First-principles data

| formula | space group | system | theory | result | observed |
|---|---|---|---|---|---|
| Mg<sub>2</sub>Ni intermetallic | I4/mcm | pressurized to 20 GPa | PBE | density 4.235 g/cm³; mean distance to the nearest neighbour 2.492 Å; shortest distance from Ni to another atom 2.483 Å | Mg2Ni (Mg2Ni type, P6222) at ambient pressure: density 3.46 g/cm³ |
| TaNbC2 | P-6 | - | PBEsol | density 10.37 g/cm³; mean distance to the nearest neighbour 2.156 Å; lattice constant a 5.242 Å; lattice constant c 6.012 Å; mean distance from the C site to its 5 nearest neighbours 2.178 Å | - |